Simulation summary

Ti(NH₃)I(ads) on TiN(100) with N/Ti termination was studied in optB88-vdW//rev-vdW-DF2 (remark: the same calculation in rev-vdW-DF2 missed its lab check), where its E_f (vs. Ti(s), HI(g), NH₃(g), H₂(g)) equals -2.05 eV.

Within DFT-r2SCAN, a Zn atom (bonded to 4 O; 3.21 Å from the defect) at interstitial H (charge -1; as a hydroxyl; nearest metals Zn at 2.4 Å, Zn at 2.6 Å, In at 2.7 Å, In at 2.7 Å and Zn at 2.8 Å) in amorphous In-Ga-Zn oxide (In:Ga:Zn = 2:1:3) (remark: not checked against measurements; a learned potential made the glass; it may ionize in a larger cell; metals trap two of the electrons, and in HSE06 such forms are almost never as stable as charge +1; includes a lasting rearrangement of the glass; without the cell's charged background, about 0.2 eV higher per unit of positive charge; with the core hole its sign may differ) is found to have an initial-state Zn 1s binding energy relative to the average for zinc in the defect-free film of 0.07 eV and a Zn 1s binding energy shift in the initial-state approximation, relative to the same atom without the defect of -0.20 eV.

Within ωB97M-V/C-PCM//B3LYP-D4, the aqueous cleavage of the B-N bond of B(OH)2-NHB(NH2)2 (a cluster model of boron nitride) by H3PO4 (3 further explicit waters, etchant at 1 mol/L, associative path) (remark: this method missed its lab check) is found to have a maximum Gibbs energy rise from the reactants or any minimum to a later transition state at 25 °C of 39.8 kJ/mol and a log10(k_Eyring/s⁻¹) per bond at 25 °C with 1 mol/L etchant of 5.8.

the gas-phase reaction RhCp(CO)(CNMe) → RhCp(CO) + CNMe (CNMe: methyl isocyanide) was studied in ωB97M(2)//PBE0-D3(BJ) (remark: not checked against measurements; a ground state's spin is unsure), where its BDE_298 equals 241.2 kJ/mol.

The reaction O-Hf(C5H5)(NMe2)2* + H2O2 → O-Hf(C5H5)(NMe2)(OOH)* + HNMe2 (co-reactant's ligand exchange; following O-H* + HfCp(NMe2)3 → O-Hf(C5H5)(NMe2)2* + HNMe2; the grafted Hf is bonded to one O of the surface) on SiO₂(101) surface (α-cristobalite) bearing 4.9 OH/nm² as single silanols (1.63 nm² cell) was studied in transition-state theory on HSE06-D3(BJ)//r2SCAN+rVV10 (remark: r2SCAN+rVV10 missed its lab check on barriers; a barrierless path may exist), where its lg(k/s⁻¹), adsorbed state → TS, at 300 °C equals 9.1 and its lg(k/s⁻¹), adsorbed state → TS, at 400 °C equals 9.5.

Within LAK on r2SCAN geometries, an O atom (bonded to 1 In, 1 Ga and 2 Zn; 3.16 Å from the defect) at interstitial H (charge -1; as a hydroxyl; nearest metals Zn at 2.7 Å, In at 2.8 Å, In at 2.8 Å, In at 2.8 Å and Zn at 2.9 Å) in non-crystalline In–Ga–Zn oxide with [In]:[Ga]:[Zn] = 5:1:3 (remark: such values missed their lab check; a learned potential made the glass; it may ionize in a larger cell; metals trap two of the electrons, and in HSE06 such forms are almost never as stable as charge +1; includes a lasting rearrangement of the glass) is found to have a C_Q(¹⁷O) of 2.26 MHz.

Within transition-state theory on ωB97M(2)//PBE0-D3(BJ), the gas-phase reaction BiH2(NEt2) → BiH + HNEt2 (remark: not checked against measurements; the products need a change of spin) is found to have a log10(k∞/s⁻¹) at 200 °C of -1.4, a log10(k∞/s⁻¹) at 300 °C of 1.2 and a log10(k∞/s⁻¹) at 400 °C of 3.0.

the gas-phase reaction MoO2Cl → MoOCl + O was studied in ωB97M(2)//PBE0-D3(BJ) (remark: not checked against measurements), where its Δ_rH(298 K) equals 623.8 kJ/mol.

The initial uptake of MoOCl4 with no inhibitor on bare Cu(111) surface relative to amorphous SiO₂ with 4.1 OH nm⁻² (precursor at 10 Pa) was studied in transition-state theory on optB88-vdW//r2SCAN+rVV10 (no better than guessing on published processes) (remark: r2SCAN+rVV10 missed its lab check on sticking probabilities; first steps on ideal surfaces, not a film's selectivity; one patch of a glass that a learned potential made; the slab has a lower form; this approach missed its lab check on selectivity; uptake on Cu(111) may be too high), where its log10 of the relative uptake rate on Cu(111) versus SiO₂ at 250 °C equals 1.1 and its log10 of the relative uptake rate on Cu(111) versus SiO₂ at 400 °C equals 1.4.

Within PBEsol on r2SCAN geometries, Al_W substitutional defect in amorphous W₃₆Si₁₄N₅₀ (mean over sites) (remark: not checked against measurements; a learned potential made the glass; the glass settled further at some sites) is found to have a substitution energy with bulk Al and bulk W as reference states of -1.04 eV.

The reaction Ru(tmm)(CO)3 → Ru(tmm)(CO)2* + CO (Ru(tmm)(CO)3 = tricarbonyl(trimethylenemethane)ruthenium) at a full inhibitor layer of acetic acid (bound by AcOH + OH* → C2H3O2* + H2O; 4.1 per nm²), less one molecule per cell, on a-TiO₂ slab with 4.1 surface OH per nm² (1.46 nm² cell) was studied in HSE06-D3(BJ)//r2SCAN+rVV10 (remark: not checked against measurements; from a constrained structure, not a true saddle; one patch of a glass that a learned potential made), where its ΔE‡ relative to the separated reactants equals 0.91 eV, its E_a from the adsorbed state equals 1.83 eV and its TS energy on the inhibited surface relative to that on the uninhibited surface, each at its best site equals 0.10 eV.

An ordered monolayer of the thiol C12H26S (R-SH → RS* + H*, R = dodecyl, H* on a surface anion) on pristine GaN(10-10) (3.04 molecules per nm², 1 per cell) was studied in r2SCAN+rVV10 on rev-vdW-DF2 geometries (remark: this kind of calculation missed its lab check; such changes were mostly too negative), where its ΔWF upon coating (vacuum-level offset, band bending not included) equals -0.06 eV.